Calculated properties

| Crystal | Space group | System | Method | Remark | Result |
|---|---|---|---|---|---|
| zinc-blende MgSe | F-43m | +1.2% biaxial strain in the (001) plane | PET-OMAD-S (machine-learned potential) | - | mean phonon thermal conductivity κph at a temperature of 300 K 12.65 W m-1 K-1; phonon thermal conductivity perpendicular to the c-axis at 300 K 12.73 W m-1 K-1; c-axis phonon thermal conductivity κph at T = 300 K 12.47 W m-1 K-1; directionally averaged lattice thermal conductivity at 300 K without isotope scattering 13.30 W m-1 K-1 |
| Sc3 Zn1 | #139 | - | PET-OMat-S (machine-learned potential) | - | lowest zone-centre optic mode frequency (negative when imaginary) 85.40 1/cm |
| ordered LiGa₀.₅Al₀.₅O₂ | #82 | - | r2SCAN0 | - | calculated minimum direct band gap 7.148 eV |
| N2 O1 Zr2 | #139 | - | SevenNet-l3i5 (machine-learned potential) | - | volume per atom 18.3 Å3/atom |
| strontium metasilicate | #221 | ε_[110] = +3%, uniaxial | rigid-ion Morse (force field) | - | energy relative to the unstrained structure 5.961 meV atom⁻¹; axial stress under uniaxial loading (tensile positive) 5.957 GPa |
| ordered PbMnS₁.₅Te₀.₅ | #6 | - | MACE-MPA-0 (machine-learned potential) | doubtful: it relaxed to a cell whose proportions differ from the given one's by over 8% | formation energy -0.43 eV/atom |
| ordered Sn₀.₃₇₅Si₀.₃₇₅Ge₀.₂₅ | #8 | - | PET-MAD-S 1.6 (machine-learned potential) | - | formation energy 0.14 eV/atom |
| Ce2N2Se | P-3m1 | -1% biaxial strain in the (0001) plane | DFT (PBEsol) | - | calculated E_gap 0.83 eV |
| ordered Zr₀.₅Ti₀.₅Se₂ | #12 | - | optB86b-vdW | - | mean density of states in a window of roughly ±0.2 eV centred on EF 0.189 states/eV per atom |
| Cu2 Pt3 | #166 | pressure: 16 GPa | PET-OMat-S (machine-learned potential) | - | volume per atom 13.3 Å3/atom |
| full-Heusler Ba₂AuSb | - | +4.5% (001) biaxial strain | DFT-LDA | - | calculated minimum direct band gap 0.759 eV |
| CaMn2NAs | Cmcm | - | SevenNet-l3i5 (machine-learned potential) | - | lowest zone-centre optic mode frequency (negative when imaginary) 73.51 1/cm |
| SrCaIr2Fe2Ge4 | C222 | - | PBEsol+DMFT | - | calculated E_gap 0.00 eV |
| ordered In₀.₂Ga₀.₂Al₀.₆P | #44 | +1% (001) biaxial strain | r2SCAN+D3(BJ)-ATM | - | energy relative to the unstrained structure 1.710 meV atom⁻¹; ⟨σ∥⟩ (tension positive) 1.275 GPa |
| Li1 Na1 S2 Zn1 | #156 | - | PBEsol on HSE06 bands + spin-orbit coupling | - | one-third of the trace of the electron mobility tensor at 300 K 163.8 cm²/Vs; mobility of electrons within the basal plane at T = 300 K 180.8 cm²/Vs; c-axis electron mobility at 300 K 129.8 cm²/Vs |
| C1 La1 Si2 V2 | #123 | - | LAK | doubtful: it includes the strain energy of another functional's geometry | formation energy -0.61 eV/atom |
| As3 In4 N1 | #156 | pressure: 4.5 GPa | r2SCAN meta-GGA | - | relative volume change -5.870 % |
| Ag1 As1 Ba2 | #160 | - | SOGGA11-X | - | calculated E_gap 2.37 eV |
| At3 K1 Rb2 | #164 | - | r2SCAN meta-GGA | - | calculated E_gap 3.57 eV |
| Ag1 Cd1 Sc2 | #123 | using the CdY₂Ag cell parameters | SG4 | - | lowest zone-centre optic mode frequency (negative when imaginary) 58.47 1/cm |
| MgHg3Se4 | P-43m | - | GW (G₀W₀@r2SCAN) | - | calculated E_gap 0.63 eV |
| Tl2HfBr2I4 | C2/m | - | evGW0@PBEsol | - | calculated E_gap 3.67 eV |
| HfZrSe3Te | P3m1 | -2.25% uniaxial strain along [1-100] | HSE06+D3(BJ) | - | lowest zone-centre optic mode frequency (negative when imaginary) 29.77 1/cm |
| F6 N1 O2 V1 | #65 | - | HSE06+D3(BJ) | without LO-TO splitting | highest-frequency Γ mode without LO–TO splitting 2525 1/cm |